Calculated properties

At the DFT (PBEsol) level, a hexagonal MoP(11-20) slab (9.7 Å thin film) (remark: doubtful: it includes the strain energy of another functional's geometry) shows an E_surf of 2.70 J/m².

When ZnSe (F-43m) is measured, the ionisation energy is 6.82 eV (vacuum-cleaved surface). At the DFT (PBEsol) level, a wurtzite ZnSe(11-20) slab (P6_3mc, No. 186) (8.1 Å thin film) shows an ionization potential of 6.01 eV.

At the DFT (PBEsol) level, an orthorhombic PtCoFe(100) slab (Imm2, No. 44) (6.6 Å thin film) shows a work function Φ of 4.62 eV.

According to DFT (PBEsol), a hexagonal TiS(11-20) slab (P-6m2, No. 187) (8.1 Å thin film) has a work function Φ of 3.67 eV.

According to DFT (PBEsol), the neutral point defect V(Bi) in rhombohedral BiAgSe2 (simulation box of 28 atoms) has an average outward breathing displacement of the defect's nearest neighbours of 0.212 Å and a largest host-atom relaxation distance of 0.256 Å.

According to r2SCAN+rVV10, Mg6As2BiSb (Fmm2) has an effective mass of electrons of 0.12 m_0.

At the revPBE+D3(BJ) level, a fluorite-type LuH2(110) slab (Fm-3m, No. 225) (3.5 Å thin film) shows an electronic density of states near the Fermi level (within about 0.2 eV) of 0.287 states/eV per atom.

According to hybrid DFT (HSE06), GeSb2Te4 (R3m) has a theoretical lowest direct bandgap of 0.411 eV.